Calculated properties

We ran LDA on a 6-layer WSe$_{2}$ slab with layer registry AbA BcB CaC AbA CaC AbA, anions in capitals (stacking listed bottom to top, anions in uppercase) (remark: not checked against measurements) and found that its mean electrostatic potential at the atomic positions in layer 2 referenced to that in layer 1 (bottom layer counted first) is -52.4 mV, its mean electrostatic potential at the atomic positions in layer 3 referenced to that in layer 2 (bottom layer counted first) is -65.9 mV, its mean electrostatic potential at the atomic positions in layer 4 referenced to that in layer 3 (bottom layer counted first) is -62.7 mV, its mean electrostatic potential at the atomic positions in layer 5 referenced to that in layer 4 (bottom layer counted first) is 61.1 mV and its mean electrostatic potential at the atomic positions in layer 6 referenced to that in layer 5 (bottom layer counted first) is -76.4 mV.

When a 6-layer MoS$_{2}$ slab with layer registry AbA BcB CaC AbA CaC AbA, anions in capitals (stacking listed bottom to top, anions in uppercase) is calculated with LDA (remark: not checked against measurements), the mean electrostatic potential at the atomic positions in layer 2 referenced to that in layer 1 (bottom layer counted first) is -69.0 mV, the mean electrostatic potential at the atomic positions in layer 3 referenced to that in layer 2 (bottom layer counted first) is -83.1 mV, the mean electrostatic potential at the atomic positions in layer 4 referenced to that in layer 3 (bottom layer counted first) is -80.1 mV, the mean electrostatic potential at the atomic positions in layer 5 referenced to that in layer 4 (bottom layer counted first) is 78.9 mV and the mean electrostatic potential at the atomic positions in layer 6 referenced to that in layer 5 (bottom layer counted first) is -95.1 mV.

We ran r2SCAN+rVV10 on 4-layer GaS with AbbA BccB CaaC BccB stacking (stacking listed bottom to top, anions in uppercase) (remark: not checked against measurements) and found that its mean electrostatic potential at the atomic positions in layer 2 referenced to that in layer 1 (bottom layer counted first) is -4.1 mV, its electron transfer into layer 2 from the underlying layer 1 is 0.49 ×10¹² cm⁻², its mean electrostatic potential at the atomic positions in layer 3 referenced to that in layer 2 (bottom layer counted first) is -10.7 mV, its electron transfer into layer 3 from the underlying layer 2 is 0.52 ×10¹² cm⁻², its mean electrostatic potential at the atomic positions in layer 4 referenced to that in layer 3 (bottom layer counted first) is 4.5 mV and its electron transfer into layer 4 from the underlying layer 3 is -0.50 ×10¹² cm⁻².

When 4-layer GaSe with AbbA CaaC AbbA BaaB stacking (stacking listed bottom to top, anions in uppercase) is calculated with r2SCAN+rVV10 (remark: not checked against measurements), the mean electrostatic potential at the atomic positions in layer 2 referenced to that in layer 1 (bottom layer counted first) is 25.5 mV, the electron transfer into layer 2 from the underlying layer 1 is -0.72 ×10¹² cm⁻², the mean electrostatic potential at the atomic positions in layer 3 referenced to that in layer 2 (bottom layer counted first) is -18.8 mV, the electron transfer into layer 3 from the underlying layer 2 is 0.67 ×10¹² cm⁻², the mean electrostatic potential at the atomic positions in layer 4 referenced to that in layer 3 (bottom layer counted first) is -7.1 mV and the electron transfer into layer 4 from the underlying layer 3 is 0.04 ×10¹² cm⁻².

We ran r2SCAN+rVV10 on a 3-layer stack of α-In2Se3-type In2S3 (fourfold side up) in AcBbA BaCcB CbAaC stacking (stacking listed bottom to top, anions in uppercase) (remark: not checked against measurements; rough, as the gap is nearly or fully closed) and found that its mean electrostatic potential at the atomic positions in layer 2 referenced to that in layer 1 (bottom layer counted first) is 965.4 mV, its electron transfer into layer 2 from the underlying layer 1 is 15.97 ×10¹² cm⁻², its mean electrostatic potential at the atomic positions in layer 3 referenced to that in layer 2 (bottom layer counted first) is 976.2 mV and its electron transfer into layer 3 from the underlying layer 2 is 15.54 ×10¹² cm⁻².